The band of the Hf-O stretch of OH bonded to Hf (mixed with the motion of the slab's own bonds; the highest in wavenumber of 3 such; one mode per cell) at the reacting site before the step Hf-O-H* + SiCl4 → Hf-O-SiCl3* + HCl (earlier: HfCl4 binds at O-H and loses Cl as HCl, then H2O replaces the grafted group's Cl with OH, releasing HCl (three times)) on hydroxylated α-cristobalite SiO2(101) (single silanols, 4.9 OH/nm²) (cell area 1.6 nm²) was studied in r2SCAN+rVV10 (remark: such values missed their lab check in r2SCAN+rVV10; less sure, as it couples to atoms that were held), where its harmonic wavenumber equals 702 cm-1 and its harmonic wavenumber with D in place of H equals 677 cm-1.